Calculated properties

BaBi [P-6m2]
functional: GGA-PBEsol
ΔH_f: -0.9 eV per atom